Computed values

Al-doped 4H-SiC (10^20.7 cm⁻³) grown at 2200 °C with an anion share of 0.9 was studied in r²SCAN (remark: in holes, at the solubility limit), where its log10 doping limit (cm⁻³) equals 20.64.